A Ga atom (bonded to 4 O; 3.75 Å from the defect) at an O vacancy (charge 0; the missing O was bonded to 3 Ga; nearest metals Ga at 1.6 Å, Ga at 1.6 Å, Ga at 2.9 Å, Zn at 3.7 Å and Ga at 3.7 Å) in amorphous Ga-Zn-O with Ga:Zn = 5:1 was studied in r2SCAN (remark: not checked against measurements; a learned potential made the glass; with the core hole its sign may differ), where its initial-state gallium 1s core-electron binding energy minus its mean value in the film without defects equals -0.14 eV and its Ga 1s BE shift (initial state only, same atom, defective minus pristine) equals 0.01 eV.